{"compound": "chalcopyrite silver selenogallate", "system": "substitutional silicon impurity at the gallium site (Si_Ga), in the growth regime where the defect forms most readily", "method": "r²SCAN with HSE06 band edges", "remark": "further charges may be stable", "charge-state +1 formation energy (E_F at the VB maximum) [eV]": -0.39, "charge-state 0 formation energy (E_F at the VB maximum) [eV]": 0.99, "charge-state -1 formation energy (E_F at the VB maximum) [eV]": 3.13}
{"compound": "(101)-oriented HoMgSn surface", "space_group": "I4/mmm", "system": "half a plane of Mg termination above Ho", "method": "r2SCAN", "work function φ [eV]": 3.4}
{"compound": "CaAgSbTe3", "space_group": "P2_1/m", "system": "native tellurium interstitial (Te_i), in the growth regime where the defect forms most readily", "method": "r²SCAN+rVV10 with HSE06 band edges", "charge-state +2 formation energy (E_F at the VB maximum) [eV]": 0.32, "charge-state +1 formation energy (E_F at the VB maximum) [eV]": 0.84, "charge-state 0 formation energy (E_F at the VB maximum) [eV]": 1.38, "charge-state -1 formation energy (E_F at the VB maximum) [eV]": 2.40, "charge-state -2 formation energy (E_F at the VB maximum) [eV]": 3.14}
{"compound": "hexagonal lanthanum sesquioxide", "space_group": "P-3m1", "system": "silicon-hafnium pair (Si_La–Hf_La)", "method": "r2SCAN", "binding energy E_b for Hf_La^{•} + Si_La^{•} ⇌ (Hf_La-Si_La)^{••} (positive = bound) [eV]": 0.41}
{"compound": "kravtsovite (PdAg2S)", "method": "r2SCAN", "first-neighbor distance r(Pd–S) [Å]": 2.31, "first-neighbor distance r(Ag–S) [Å]": 2.60}
{"compound": "hexagonal cadmium monosulfide", "system": "native cadmium interstitial (Cd_i)", "method": "DD-RSH-CAM", "remark": "further charges may be stable", "E_ZPL (hole capture, initial charge +1) [eV]": 2.38, "relaxation energy for hole capture in charge state +1 [eV]": 0.58, "mean phonon energy E_ph for capture of a hole by the +1 charge state [meV]": 27, "S (Huang–Rhys, lower bound) for h⁺ capture at q = +1": 21.8, "classical activation barrier to radiationless hole capture at a centre of charge +1 [eV]": 1.39, "luminescence peak if a centre of charge +1 captures a hole radiatively [eV]": 1.80}
{"compound": "Mg2SnGeP4", "space_group": "I-4", "system": "substitutional aluminum impurity at the germanium site (Al_Ge)", "method": "r²SCAN with HSE06 band edges", "remark": "further charges may be stable", "trap level E_t − E_v (0/-) [eV]": 0.19, "trap depth E_c − E_t (0/-) [eV]": 2.08}
{"compound": "SrNi5As3", "space_group": "Cmcm", "system": "neutral arsenic-site vacancy (V_As), 8f site at (0, 0.38, 0.54), As-rich conditions", "method": "r2SCAN", "formation energy without structural relaxation [eV]": 3.13, "net magnetic moment change Δμ [Bohr magnetons]": 0.0}